{"compound": "Ca6Ni2Cu", "space_group": "Immm", "method": "DFT-r2SCAN", "L* (CIELAB colour)": 81, "CIE a*": 2, "color parameter b*": 3, "CIELAB chroma C*": 3}
{"compound": "La3N2Se", "space_group": "P-3m1, #164", "method": "DFT-r2SCAN", "L* (CIELAB colour)": 49, "CIE a*": -7, "color parameter b*": -13, "CIELAB chroma C*": 15}
{"compound": "Mg2IrGa", "space_group": "P6_3/mmc, #194", "method": "DFT-r2SCAN", "L* (CIELAB colour)": 77, "CIE a*": -5, "color parameter b*": -2, "CIELAB chroma C*": 5}
{"compound": "LaNi4Ga", "space_group": "Cmmm, #65", "method": "DFT-r2SCAN", "L* (CIELAB colour)": 82, "CIE a*": -2, "color parameter b*": 6, "CIELAB chroma C*": 6}
{"compound": "AlHf4S8", "space_group": "F-43m, #216", "method": "DFT-r2SCAN", "L* (CIELAB colour)": 47, "CIE a*": 1, "color parameter b*": -15, "CIELAB chroma C*": 15}
{"compound": "HfIr4Sn6", "space_group": "I-42m", "method": "DFT-r2SCAN", "L* (CIELAB colour)": 70, "CIE a*": 0.00, "color parameter b*": -8, "CIELAB chroma C*": 8}
{"compound": "Sr2Ca3Pt2", "space_group": "C2/m, #12", "method": "DFT-r2SCAN", "L* (CIELAB colour)": 81, "CIE a*": -6, "color parameter b*": 19, "CIELAB chroma C*": 20}
{"compound": "Ca2RuPdN", "space_group": "P4/mmm, #123", "method": "DFT-r2SCAN", "L* (CIELAB colour)": 82, "CIE a*": 3, "color parameter b*": 14, "CIELAB chroma C*": 15}
{"compound": "La2Pd2Sn", "space_group": "Immm, #71", "method": "DFT-r2SCAN", "L* (CIELAB colour)": 75, "CIE a*": 0.00, "color parameter b*": 6, "CIELAB chroma C*": 6}
{"compound": "LaPt2Cu", "space_group": "R-3m", "method": "DFT-r2SCAN", "L* (CIELAB colour)": 79, "CIE a*": 0.00, "color parameter b*": 2, "CIELAB chroma C*": 2}
{"compound": "SrCuSi", "space_group": "P-6m2, #187", "method": "DFT-r2SCAN", "L* (CIELAB colour)": 86, "CIE a*": -4, "color parameter b*": 8, "CIELAB chroma C*": 10}
{"compound": "Ba2CuAu4Ga3", "space_group": "P-4m2, #115", "method": "DFT-r2SCAN", "L* (CIELAB colour)": 84, "CIE a*": -1, "color parameter b*": 4, "CIELAB chroma C*": 4}
{"compound": "La6RhPt5", "space_group": "C2/m, #12", "method": "DFT-r2SCAN", "L* (CIELAB colour)": 79, "CIE a*": 12, "color parameter b*": 18, "CIELAB chroma C*": 21}
{"compound": "Ni4RuGa5", "space_group": "P4/mmm, #123", "method": "DFT-r2SCAN", "L* (CIELAB colour)": 74, "CIE a*": -1, "color parameter b*": 10, "CIELAB chroma C*": 10}
{"compound": "La2Fe2O7", "space_group": "Fd-3m, #227", "method": "r²SCAN+U", "L* (CIELAB colour)": 51, "CIE a*": -1, "color parameter b*": -13, "CIELAB chroma C*": 13}
{"compound": "BaCd2F7", "space_group": "I4/mmm, #139", "method": "DFT-r2SCAN", "L* (CIELAB colour)": 14, "CIE a*": -3, "color parameter b*": -4, "CIELAB chroma C*": 5}
{"compound": "RhPtSb4", "space_group": "P2_1/c, #14", "method": "DFT-r2SCAN", "L* (CIELAB colour)": 80, "CIE a*": -1, "color parameter b*": -1, "CIELAB chroma C*": 2}
{"compound": "HfFeCo2B", "space_group": "P4/mmm, #123", "method": "DFT-r2SCAN", "L* (CIELAB colour)": 77, "CIE a*": -2, "color parameter b*": -3, "CIELAB chroma C*": 3}
{"compound": "Sr3Pd4P4", "space_group": "Pmmm, #47", "method": "DFT-r2SCAN", "L* (CIELAB colour)": 65, "CIE a*": 7, "color parameter b*": -3, "CIELAB chroma C*": 7}
{"compound": "SrMg2 Laves phase", "method": "DFT-r2SCAN", "L* (CIELAB colour)": 87, "CIE a*": 8, "color parameter b*": 4, "CIELAB chroma C*": 9}
{"compound": "Sc6RuRh", "space_group": "I4/mmm, #139", "method": "DFT-r2SCAN", "L* (CIELAB colour)": 72, "CIE a*": 0.00, "color parameter b*": 1, "CIELAB chroma C*": 1}
{"compound": "TiNb3N4", "space_group": "Pm-3m, #221", "method": "DFT-r2SCAN", "L* (CIELAB colour)": 96, "CIE a*": -2, "color parameter b*": 7, "CIELAB chroma C*": 7}
{"compound": "Hf2ZrPd2", "space_group": "P4/mbm, #127", "method": "DFT-r2SCAN", "L* (CIELAB colour)": 82, "CIE a*": -4, "color parameter b*": 9, "CIELAB chroma C*": 9}
{"compound": "CoRhIr2", "space_group": "I4/mmm, #139", "method": "DFT-r2SCAN", "L* (CIELAB colour)": 89, "CIE a*": 0.00, "color parameter b*": 0.00, "CIELAB chroma C*": 1}
{"compound": "LaMgIn2", "space_group": "Fm-3m", "method": "DFT-r2SCAN", "L* (CIELAB colour)": 82, "CIE a*": 4, "color parameter b*": 2, "CIELAB chroma C*": 4}
{"compound": "ZnIn3", "space_group": "Pnma", "method": "DFT-r2SCAN", "L* (CIELAB colour)": 95, "CIE a*": 0.00, "color parameter b*": 1, "CIELAB chroma C*": 1}
{"compound": "ScPd14Te", "space_group": "P4/mmm", "method": "DFT-r2SCAN", "L* (CIELAB colour)": 81, "CIE a*": 3, "color parameter b*": 3, "CIELAB chroma C*": 4}
{"compound": "Co2Ni9Ga", "space_group": "P4/mmm, #123", "method": "DFT-r2SCAN", "L* (CIELAB colour)": 85, "CIE a*": 0.00, "color parameter b*": 1, "CIELAB chroma C*": 1}
{"compound": "Mg8Pt4B", "space_group": "Fd-3m, #227", "method": "DFT-r2SCAN", "L* (CIELAB colour)": 84, "CIE a*": -2, "color parameter b*": 3, "CIELAB chroma C*": 3}
{"compound": "Sc2PtGa", "space_group": "P2_1/m, #11", "method": "DFT-r2SCAN", "L* (CIELAB colour)": 76, "CIE a*": 3, "color parameter b*": 8, "CIELAB chroma C*": 9}
{"compound": "Ca5ZnIn4", "space_group": "P4/mmm, #123", "method": "DFT-r2SCAN", "L* (CIELAB colour)": 81, "CIE a*": 4, "color parameter b*": 0.00, "CIELAB chroma C*": 4}
{"compound": "TaVW", "space_group": "Imma, #74", "method": "DFT-r2SCAN", "L* (CIELAB colour)": 82, "CIE a*": 0.00, "color parameter b*": -1, "CIELAB chroma C*": 1}